Computed values

- dissociation step C2(a) → 2 C(a) on RuAl(110) with an outermost layer of Al and Ru atoms: harmonic transition-state theory on RPBE//rev-vdW-DF2 log10 k_f(200 °C) in s⁻¹ -0.7, log10 k_f(300 °C) in s⁻¹ 1.7, log10 k_f(400 °C) in s⁻¹ 3.4, log10 of the reverse rate coefficient in s⁻¹ per surface site at 300 °C, for unit coverages of the reacting species -6.6